Simulation summary

Within DFT (PBEsol), Cu2CoSnS4 [Fmm2] is found to have a longest Co–neighbour distance in the first coordination sphere of 2.211 Å.
GeSi$_6$C$_7$ [R3m, #160] was studied in rev-vdW-DF2, where its DOS within ~0.4 eV of E$_F$ equals 0.205 states/eV per atom.